DFT results

Q: What does MS-PBEl give for a (010)-cut slab of Ir1 Ti1 (~8 Å slab cut parallel to {110} of the tetragonal parent structure, with Co occupying the outermost Ir sites)?
A: The workfunction is 4.03 eV.

Q: What does HSE06 give for the (010) Ga3 Y4 Zn1 surface (space group No. 44) (t_film = 4.3 Å)?
A: The workfunction is 2.98 eV.

Task: estimate the HSEsol result for the (010) surface of Ba2SrAg (space group Pnma) (16.6 Å film).
Answer: workfunction 2.31 eV

Task: estimate the r2SCAN+SOC result for the (100) Cu1 Ga1 Pt4 surface (space group No. 12) (t_film = 11.0 Å).
Answer: workfunction 5.56 eV

Task: estimate the r²SCAN result for the (010) In2 Pt3 Sb1 surface (space group No. 63) (t_film = 3.5 Å).
Answer: workfunction 4.28 eV

Q: What does WC give for a nanosheet of Hf2 Pb1 S4 Te4 Zr1?
A: The workfunction is 5.64 eV.

Q: What does mTASK give for a sheet of WReSe4 (space group Pmmn) (1 layer)?
A: The workfunction is 4.01 eV.

Q: What does rVV10 give for a nanosheet of Pt2 S1 Te3 (space group No. 12) (2-layer stack)?
A: The workfunction is 4.73 eV.

Task: estimate the r²SCAN result for the (110) Al5 Rh4 Ru1 surface (space group No. 123) (t_film = 6.3 Å).
Answer: workfunction 4.78 eV

Q: What does HSE06 give for the (11-20) Ni1 O2 Pt1 surface (space group No. 166) (t_film = 7.1 Å) (remark: not the ground state)?
A: The workfunction is 4.89 eV.

Q: What does r2SCAN+SOC give for the (100) surface of MgLaCuGa2 (space group I-4m2) (8.5 Å film)?
A: The workfunction is 3.15 eV.

Q: What does r2SCAN+SOC give for the (11-20) C2 Y3 surface (space group No. 166) (t_film = 5.4 Å)?
A: The workfunction is 2.85 eV.

Q: What does HSE06 give for the (10-10) Ge2 Ni3 Sr1 surface (space group No. 194) (t_film = 6.9 Å)?
A: The workfunction is 4.12 eV.

Q: What does mBEEF give for the (100) Ca1 Rh1 Si1 surface (space group No. 129) (t_film = 4.1 Å)?
A: The workfunction is 3.38 eV.

Task: estimate the PBEsol result for the (110) Au1 Sn4 surface (space group No. 88) (t_film = 4.4 Å).
Answer: workfunction 4.29 eV

Task: estimate the r2SCAN+D3(BJ)-ATM+SOC result for a nanosheet of Hf1 Se6 Sn1 Ta1 (space group No. 8) (layer count 1) (remark: doubtful).
Answer: workfunction 5.33 eV